Simulation summary

- LaSeO3H (P2_1/m, monoclinic): r²SCAN+D4 mean electron mass 2.42 m_e
- Hg2MgSe2Te (Immm, orthorhombic): r2SCAN meta-GGA (remark: without LO-TO splitting) top optical phonon 174 cm-1
- HfZrCN (P4/mmm): DFT (PBEsol) elastic constant C13 105.1 GPa, elastic constant C33 590.1 GPa, elastic constant C44 173.0 GPa, Poisson's ratio (Hill average) 0.203, longitudinal speed of sound in a polycrystal 7.161 km/s, transverse speed of sound in a polycrystal 4.370 km/s
- YSeF (P4/nmm, tetragonal): r2SCAN meta-GGA static permittivity 16.7
- PbAl2O4 (P6322): MVS hole mass (harmonic mean over directions) 3.581 m_e
- Zr5Ta (P-62m, hexagonal), same cell size and shape as Ti5Ta: DFT (PBEsol) (remark: doubtful) density of states within about 0.2 eV of the Fermi level 1.240 states/eV per atom
- TaNiGa (F-43m, cubic), ε_biax = +1% in the (001) plane: optB88-vdW energy relative to the unstrained cell 2.775 meV/atom, mean in-plane stress, positive in tension 2.841 GPa
- B3P2Sb (Imm2, orthorhombic), under uniaxial strain of +1.2% in the [100] direction: DFT (PBEsol) longest distance from B to its first shell of neighbours 2.203 Å, mean transverse strain -0.156 %
- Ga2TeS4 (C2/m, monoclinic): HSE06+D3 volume 24.5 Å³/atom
- MgCd2HgTe4 (Pm), at 2 GPa: DFT (PBEsol) (remark: without LO-TO splitting) top optical phonon 267 cm-1
- CuAg (P-6m2): r2SCAN meta-GGA density 9.735 g/cm³, mean distance to the nearest neighbour 2.714 Å, lattice constant a 2.777 Å, lattice constant c 4.379 Å, mean distance from the Cu site to its 12 nearest neighbours 2.745 Å; vs expt.: CuAg (amorphous): density = 9.75 g/cm³ (metallic glass)
- WCrSi2C4 (P3m1, trigonal): HSE06 hybrid DFT computed band gap 0.00 eV
- MgZn3Se3Te (Amm2), -3% biaxial strain in the (001) plane: DFT (PBEsol) (remark: doubtful) mean electronic relative permittivity 7.119, long-wavelength refractive index (mean over directions) 2.668
- MgBeGe2P4 (I-4, tetragonal), ε_biax = -2.4% in the (001) plane: r2SCAN meta-GGA (remark: without LO-TO splitting) top optical phonon 553 cm-1
- ZrTi2Se3H3I3 (Cm, monoclinic): r²SCAN+rVV10 (remark: doubtful: it includes the strain energy of another functional's geometry) energy of mixing from ZrSeHI and TiSeHI in the R3m structure 10.44 meV/atom
- In3AlAs4 (Pmm2, orthorhombic): rev-vdW-DF2 (remark: doubtful: it includes the strain energy of another functional's geometry) energy of formation -0.26 eV/atom
- ZnSnBi2 (I-42d, tetragonal): r2SCAN meta-GGA volume 34.7 Å³/atom
- BaMoO4 (Cmcm, orthorhombic): DFT (PBEsol) shear modulus (Hill average) 13.55 GPa, Young's modulus (Hill average) 36.54 GPa, Poisson's ratio (Hill average) 0.348, longitudinal speed of sound in a polycrystal 3.630 km/s, transverse speed of sound in a polycrystal 1.752 km/s
- ZnHg2Te3 (I-4m2, tetragonal): PET-MAD-S 1.6 (machine-learned potential) elastic constant C44 22.78 GPa, Poisson's ratio (Hill average) 0.335, longitudinal speed of sound in a polycrystal 2.969 km/s, transverse speed of sound in a polycrystal 1.479 km/s, elastic Debye temperature 154.0 K
- WRu3C4 (R3m, rhombohedral): mBEEF volume 11.7 Å³/atom
- Ti3Mo3Si4 (Amm2, orthorhombic): DFT (PBEsol) elastic Debye temperature 588.8 K
- Hf3Ge3N8 (R-3m), +3% biaxial strain in the (11-20) plane: DFT (PBEsol) volume 12.1 Å³/atom
- Zr2AgCu (P4mm, tetragonal): PET-MAD-S 1.6 (machine-learned potential) bulk modulus 101 GPa
- Na2ZnSiS2Se2 (Fmm2, orthorhombic), ε_biax = +2.4% in the (010) plane: DFT-LDA energy relative to the unstrained cell 8.115 meV/atom, mean in-plane stress, positive in tension 2.265 GPa
- YCo2P2 (I4/mmm), -1.6% biaxial strain in the (100) plane: HSE06 hybrid DFT net moment 0.36 μB/atom
- NaHTe (C2, monoclinic): DFT (PBEsol) energy of formation -0.34 eV/atom
- full-Heusler HfRu2Sn: SOGGA11 computed band gap 0.00 eV
- Pt3SSe2Te3 (P3m1, trigonal): r²SCAN+D3(BJ) lattice constant a 3.869 Å, lattice constant c 15.54 Å, density 9.545 g/cm³, mean distance to the nearest neighbour 2.579 Å, shortest distance from Te to its first shell of neighbours 2.623 Å, longest distance from Te to its first shell of neighbours 2.640 Å
- K2RbBiF6 (R3, rhombohedral), ε_biax = +3% in the (11-20) plane: DFT (PBEsol) volume 21.4 Å³/atom
- ScW5 (Cmmm): vdW-DF density of states within about 0.2 eV of the Fermi level 0.662 states/eV per atom
- Li2TiTeO6 (R3, rhombohedral): r²SCAN+D3(BJ)-ATM hole mass (harmonic mean over directions) 3.331 m_e, highest zone-centre vibration of the computed cell 704.3 cm⁻¹
- Ga6PAs5 (C222, orthorhombic): DFT (PBEsol) volume 22.2 Å³/atom